{"formula": "wz-GaN:Ca,Si with 8.33% Ca and 8.33% Si as percentages of all cation sites", "case": "(0001) film, -2% epitaxial strain, one Ga40Ca4Si4N48 SQS supercell, single-domain state", "xc": "PBEsol", "remark": "not checked against measurements", "stiffness coefficient C11 [GPa]": 331, "stiffness coefficient C12 [GPa]": 144, "stiffness coefficient C13 [GPa]": 107, "stiffness coefficient C33 [GPa]": 362, "stiffness coefficient C44 [GPa]": 72}
{"formula": "wurtzite-type AlN doped with calcium on 8.33% of the cation sites and oxygen on 8.33% of the anion sites", "case": "fully relaxed, single Al44Ca4N44O4 SQS, single domain", "xc": "HSE06", "remark": "not checked against measurements", "stiffness coefficient C11 [GPa]": 356, "stiffness coefficient C12 [GPa]": 141, "stiffness coefficient C13 [GPa]": 111, "stiffness coefficient C33 [GPa]": 316, "stiffness coefficient C44 [GPa]": 108}
{"formula": "wz-Al0.75Sc0.25N:Ca,Zr with 2.08% Ca and 2.08% Zr as percentages of all cation sites", "case": "fully relaxed, single Al34Sc12ZrCaN48 SQS, single domain", "xc": "HSE06", "remark": "not checked against measurements", "stiffness coefficient C11 [GPa]": 318, "stiffness coefficient C12 [GPa]": 145, "stiffness coefficient C13 [GPa]": 129, "stiffness coefficient C33 [GPa]": 240, "stiffness coefficient C44 [GPa]": 102}
{"formula": "Pca2₁ HfO2 with Sc on 9.38% and P on 9.38% of the cation sites", "case": "zero external stress, one Hf26Sc3P3O64 SQS supercell, one domain, index 1 for the long axis and 3 for the polar axis, pointing along P relative to fluorite", "xc": "PBEsol", "remark": "not checked against measurements", "stiffness coefficient C11 [GPa]": 263, "stiffness coefficient C22 [GPa]": 283, "stiffness coefficient C33 [GPa]": 315, "stiffness coefficient C23 [GPa]": 124, "stiffness coefficient C13 [GPa]": 90, "stiffness coefficient C12 [GPa]": 94}
{"formula": "polar orthorhombic (Pca21) HfO2 with Y on 12.5% of the cation sites and compensating vacancies on 3.12% of the O sites", "case": "stress-free, one quasi-random Hf28Y4O62 cell, single domain, axis 1 the long one and 3 along the polarization as counted from fluorite", "xc": "HSE06", "remark": "not checked against measurements", "stiffness coefficient C11 [GPa]": 328, "stiffness coefficient C22 [GPa]": 390, "stiffness coefficient C33 [GPa]": 393, "stiffness coefficient C23 [GPa]": 130, "stiffness coefficient C13 [GPa]": 102, "stiffness coefficient C12 [GPa]": 136}
{"formula": "Er-doped polar orthorhombic HfO2 (Pca2₁) with Er on 6.25% of cation sites and charge-compensating vacancies on 1.56% of O sites", "case": "(111) thin film under 0% epitaxial strain, equal biaxial, one Hf30Er2O63 SQS supercell, single-domain, Cartesian 1 along the longest lattice vector of the polar cell, 3 along +P with fluorite as the zero of polarization", "xc": "r²SCAN+rVV10", "remark": "not checked against measurements", "stiffness coefficient C11 [GPa]": 391, "stiffness coefficient C22 [GPa]": 399, "stiffness coefficient C33 [GPa]": 395, "stiffness coefficient C23 [GPa]": 131, "stiffness coefficient C13 [GPa]": 119, "stiffness coefficient C12 [GPa]": 155}
{"formula": "polar orthorhombic (Pca21) ZrO2 with Ca on 3.12% of the cation sites and compensating vacancies on 1.56% of the O sites", "case": "(111) film at -3% biaxial strain, one quasi-random Zr31CaO63 cell, single domain, axis 1 the long one and 3 along the polarization as counted from fluorite", "xc": "LDA", "remark": "not checked against measurements", "stiffness coefficient C11 [GPa]": 426, "stiffness coefficient C22 [GPa]": 390, "stiffness coefficient C33 [GPa]": 348, "stiffness coefficient C23 [GPa]": 127, "stiffness coefficient C13 [GPa]": 162, "stiffness coefficient C12 [GPa]": 198}
{"formula": "Si-substituted Pca2₁ ZrO2, 6.25% of cation sites", "case": "zero external stress, one Zr30Si2O64 SQS supercell, one domain, index 1 for the long axis and 3 for the polar axis, pointing along P relative to fluorite", "xc": "r²SCAN+rVV10", "remark": "not checked against measurements", "stiffness coefficient C11 [GPa]": 302, "stiffness coefficient C22 [GPa]": 368, "stiffness coefficient C33 [GPa]": 377, "stiffness coefficient C23 [GPa]": 130, "stiffness coefficient C13 [GPa]": 98, "stiffness coefficient C12 [GPa]": 118}
{"formula": "boron-doped wurtzite GaN (16.7% of cation sites)", "case": "(0001) film, +2% epitaxial strain, one Ga40B8N48 SQS supercell, single-domain state", "xc": "LDA", "remark": "not checked against measurements", "stiffness coefficient C11 [GPa]": 331, "stiffness coefficient C12 [GPa]": 97, "stiffness coefficient C13 [GPa]": 95, "stiffness coefficient C33 [GPa]": 414, "stiffness coefficient C44 [GPa]": 109}
{"formula": "Ge-substituted Pca2₁ ZrO2, 6.25% of cation sites", "case": "(001) thin film under +2% epitaxial strain, equal biaxial, one Zr30Ge2O64 SQS supercell, single-domain, Cartesian 1 along the longest lattice vector of the polar cell, 3 along +P with fluorite as the zero of polarization", "xc": "r²SCAN+rVV10", "remark": "not checked against measurements", "stiffness coefficient C11 [GPa]": 207, "stiffness coefficient C22 [GPa]": 347, "stiffness coefficient C33 [GPa]": 344, "stiffness coefficient C23 [GPa]": 120, "stiffness coefficient C13 [GPa]": 65, "stiffness coefficient C12 [GPa]": 67}
{"formula": "wz-AlN:Mg,Ti with 16.7% Mg and 16.7% Ti as percentages of all cation sites", "case": "(0001) film, -3% epitaxial strain, one Al32Mg8Ti8N48 SQS supercell, single-domain state", "xc": "r2SCAN", "remark": "not checked against measurements", "stiffness coefficient C11 [GPa]": 371, "stiffness coefficient C12 [GPa]": 169, "stiffness coefficient C13 [GPa]": 123, "stiffness coefficient C33 [GPa]": 347, "stiffness coefficient C44 [GPa]": 86}
{"formula": "polar orthorhombic (Pca21) HfO2 with Sc on 12.5% of the cation sites and Nb on 12.5% of the cation sites", "case": "stress-free, one quasi-random Hf24Sc4Nb4O64 cell, single domain, axis 1 the long one and 3 along the polarization as counted from fluorite", "xc": "PBEsol", "remark": "not checked against measurements", "stiffness coefficient C11 [GPa]": 360, "stiffness coefficient C22 [GPa]": 382, "stiffness coefficient C33 [GPa]": 375, "stiffness coefficient C23 [GPa]": 124, "stiffness coefficient C13 [GPa]": 104, "stiffness coefficient C12 [GPa]": 137}
{"formula": "Y-doped polar orthorhombic ZrO2 (Pca2₁) with Y on 12.5% of cation sites and charge-compensating vacancies on 3.12% of O sites", "case": "(111) thin film under 0% epitaxial strain, equal biaxial, one Zr28Y4O62 SQS supercell, single-domain, Cartesian 1 along the longest lattice vector of the polar cell, 3 along +P with fluorite as the zero of polarization", "xc": "r²SCAN+rVV10", "remark": "not checked against measurements; a more distorted form of the stress-free polar phase is lower", "stiffness coefficient C11 [GPa]": 337, "stiffness coefficient C22 [GPa]": 364, "stiffness coefficient C33 [GPa]": 376, "stiffness coefficient C23 [GPa]": 132, "stiffness coefficient C13 [GPa]": 116, "stiffness coefficient C12 [GPa]": 142}
{"formula": "wz-AlN:Mg,W with 12.5% Mg and 4.17% W as percentages of all cation sites", "case": "fully relaxed, single Al40Mg6W2N48 SQS, single domain", "xc": "r²SCAN+rVV10", "remark": "not checked against measurements", "stiffness coefficient C11 [GPa]": 356, "stiffness coefficient C12 [GPa]": 134, "stiffness coefficient C13 [GPa]": 110, "stiffness coefficient C33 [GPa]": 293, "stiffness coefficient C44 [GPa]": 109}
{"formula": "wz-GaN:Zn,Nb with 4.17% Zn and 2.08% Nb as percentages of all cation sites", "case": "fully relaxed, single Ga45Zn2NbN48 SQS, single domain", "xc": "LDA", "remark": "not checked against measurements", "stiffness coefficient C11 [GPa]": 354, "stiffness coefficient C12 [GPa]": 138, "stiffness coefficient C13 [GPa]": 103, "stiffness coefficient C33 [GPa]": 389, "stiffness coefficient C44 [GPa]": 91}
{"formula": "Gd- and F-doped o-HfO2 (Pca2₁), Gd on 3.12% of cation sites and F on 1.56% of anion sites", "case": "zero external stress, one Hf31GdO63F SQS supercell, one domain, index 1 for the long axis and 3 for the polar axis, pointing along P relative to fluorite", "xc": "PBEsol", "remark": "not checked against measurements", "stiffness coefficient C11 [GPa]": 383, "stiffness coefficient C22 [GPa]": 393, "stiffness coefficient C33 [GPa]": 383, "stiffness coefficient C23 [GPa]": 131, "stiffness coefficient C13 [GPa]": 117, "stiffness coefficient C12 [GPa]": 151}